Calculated properties

Crystal; System; Functional; Remark; Fermi level, counted upwards from the conduction band minimum, at which the ion takes two electrons and parts into a neutral O vacancy and a distant ion (charge +1) [eV]
chlorine-on-oxygen substitutional defect in InGaZnO4 (amorphous, 3 K/ps cooling); at an O site originally bonded to Zn at 1.98 Å, In at 2.15 Å, In at 2.17 Å, In at 2.19 Å; HSE06 (relaxed in HSE06); "a learned potential made the glass; not checked against measurements; one site in one model"; 0.50
substitutional fluorine impurity (F_O) in an amorphous oxide of In and Zn in the atomic ratio 1:5; at an O site originally bonded to Zn at 1.95 Å, Zn at 1.96 Å, Zn at 1.96 Å, Zn at 2.01 Å; DD-PBE0; "a learned potential made the glass; not checked against measurements; one site in one model"; 0.30
F on O's site in amorphous In-Zn oxide (In:Zn = 1:2); at an O site originally bonded to Zn at 1.99 Å, In at 2.17 Å, In at 2.19 Å, In at 2.35 Å; DFT (r2SCAN); "a learned potential made the glass; not checked against measurements; one site in one model"; 1.41
a-InGaZnO (In:Ga:Zn = 1:2:1) with one O atom replaced by Cl; at an O site originally bonded to Ga at 1.95 Å, Ga at 1.98 Å, Zn at 2.03 Å, In at 2.16 Å; DD-PBE0; "a learned potential made the glass; not checked against measurements; one site in one model; may include the glass's own relaxation"; 0.06
substitutional fluorine impurity (F_O) in an amorphous oxide of In and Ga in the atomic ratio 1:2; at an O site originally bonded to Ga at 1.84 Å, In at 2.11 Å, In at 2.19 Å; HISS; "a learned potential made the glass; not checked against measurements; one site in one model"; 0.01
F on O's site in amorphous In-Ga-Zn oxide (In:Ga:Zn = 4:2:3); at an O site originally bonded to Zn at 1.94 Å, In at 2.12 Å, In at 2.24 Å, In at 2.28 Å; HSE06 (relaxed in HSE06); "a learned potential made the glass; not checked against measurements; one site in one model"; 0.47
F on O's site in amorphous In-Ga oxide (In:Ga = 1:1); at an O site originally bonded to Ga at 1.84 Å, Ga at 1.85 Å, In at 2.18 Å; hybrid DFT (HSE06); "a learned potential made the glass; not checked against measurements; one site in one model"; 0.44
F on O's site in amorphous In-Ga-Zn oxide (In:Ga:Zn = 5:1:6); at an O site originally bonded to Ga at 1.84 Å, In at 2.06 Å, In at 2.16 Å; HSE06 (relaxed in HSE06); "a learned potential made the glass; not checked against measurements; one site in one model; includes a lasting rearrangement of the glass"; 0.29
F on O's site in amorphous In-Ga-Zn oxide (In:Ga:Zn = 1:3:2); at an O site originally bonded to Ga at 1.87 Å, Ga at 1.87 Å, Ga at 1.88 Å; HSE06 (relaxed in HSE06); "a learned potential made the glass; not checked against measurements; one site in one model"; 0.39
F on O's site in amorphous In-Ga oxide (In:Ga = 1:5); at an O site originally bonded to Ga at 1.83 Å, Ga at 1.85 Å, In at 2.13 Å; HISS; "a learned potential made the glass; not checked against measurements; one site in one model"; 0.00
a-InGaZnO (In:Ga:Zn = 1:3:6) with one O atom replaced by F; at an O site originally bonded to Ga at 1.82 Å, Zn at 1.87 Å, Zn at 1.94 Å; DD-PBE0; "a learned potential made the glass; not checked against measurements; one site in one model"; -0.54
a-InGaZnO (In:Ga:Zn = 3:2:1) with one O atom replaced by F; at an O site originally bonded to In at 2.08 Å, In at 2.13 Å, In at 2.27 Å; hybrid DFT (HSE06); "a learned potential made the glass; not checked against measurements; one site in one model"; 0.63